DFT results

Calculations on the Ag2Au (015) surface (Immm) with r²SCAN yield a surface energy of 0.98 J/m^2.
With r2SCAN+D4, we obtain for the TiSe5 (010) surface (Cmcm) a surface energy of 0.12 J/m^2.
Calculations on the (102) surface of NaAlBiSb3 (Pnma) with r2SCAN+rVV10 yield a surface energy of 0.58 J/m^2.
With GGA-PBEsol, we obtain for the Ti2NbHgB4 (0001) surface (P-6m2) a surface energy of 1.75 J/m^2.
Calculations on the (0001) surface of WMoSe4 (P-6m2) with r2SCAN+rVV10 yield a surface energy of 0.19 J/m^2.
Calculations on the (10-11) surface of MgCd2As2 (P-3m1) with r2SCAN+rVV10 yield a surface energy of 0.59 J/m^2.
Calculations on the Hf2Nb9Tc (106) surface (P4/mmm) with r²SCAN yield a surface energy of 2.21 J/m^2.
Calculations on the LaNdRhIrO6 (001) surface (P21) with r²SCAN yield a surface energy of 1.69 J/m^2.
With r2SCAN+U, we obtain for the (110) surface of SrMnO3 (Pm-3m) a surface energy of 1.38 J/m^2.
With r²SCAN, we obtain for the Cs5KTi2O7 (110) surface (P21) a surface energy of 0.34 J/m^2.
With r²SCAN, we obtain for the B2AsP (101) surface (I-42d) (remark: may be polar) a surface energy of 1.99 J/m^2.
With r²SCAN, we obtain for the NbFeRuAl (111) surface (P4/nmm) (no spin) a surface energy of 3.18 J/m^2.
Calculations on the BiV3O9 (100) surface (C2/c) with r2SCAN+rVV10 yield a surface energy of 0.45 J/m^2.
With r²SCAN, we obtain for the Gd2Mn2Ni5Cu3 (021) surface (Cmc21) a surface energy of 1.67 J/m^2.
With r2SCAN+rVV10, we obtain for the (001) surface of Cu2CdGeTe3S (Cm) (remark: may be polar) a surface energy of 0.79 J/m^2.
Calculations on the Li2MgGe3 (130) surface (Cmcm) with r2SCAN+rVV10 yield a surface energy of 0.77 J/m^2.
Calculations on the YMoN2 (102) surface (Pnma) with r²SCAN yield a surface energy of 2.03 J/m^2.
With r²SCAN, we obtain for the LiCu2TaS4 (001) surface (P-42m) (remark: may be polar) a surface energy of 0.58 J/m^2.
Calculations on the Fe3Ni (211) surface (Pm-3n) with r²SCAN yield a surface energy of 2.31 J/m^2.
Calculations on the hexagonal Ni3N (11-22) surface (no spin) with r²SCAN yield a surface energy of 1.84 J/m^2.
With r²SCAN, we obtain for the Ga3GeSbAs2 (010) surface (Imm2) a surface energy of 0.63 J/m^2.
With r²SCAN, we obtain for the Cu6Be2Si3 (011) surface (Ibam) a surface energy of 0.67 J/m^2.
With r2SCAN+rVV10, we obtain for the Ac2O2Te (105) surface (I4/mmm) a surface energy of 0.91 J/m^2.
Calculations on the Zr2Co6B (211) surface (Fm-3m) with r²SCAN yield a surface energy of 2.61 J/m^2.
Calculations on the Na6LaSb3 (031) surface (Immm) with r²SCAN yield a surface energy of 0.40 J/m^2.
Calculations on the SrIr2Sb2 (103) surface (P4/nmm) with r²SCAN yield a surface energy of 0.80 J/m^2.
Calculations on the Au2Hg (101) surface (Immm) with r2SCAN+rVV10 yield a surface energy of 0.81 J/m^2.
Calculations on the BaPd4Sb4 (100) surface (Cmcm) with r²SCAN yield a surface energy of 0.47 J/m^2.
Calculations on the LiMg4HgSi (112) surface (P4/mmm) with r²SCAN yield a surface energy of 0.80 J/m^2.
Calculations on the (010) surface of Li2Cd3GeTe3Se2S (P1) with r2SCAN+rVV10 (remark: perhaps lowered by a distortion) yield a surface energy of 0.41 J/m^2.
With r2SCAN+rVV10, we obtain for the (310) surface of InTe (Pm-3m) (remark: perhaps lowered by a distortion) a surface energy of 0.24 J/m^2.
Calculations on the Sn4As3Se (100) surface (I4/mmm) with GGA-PBEsol yield a surface energy of 0.37 J/m^2.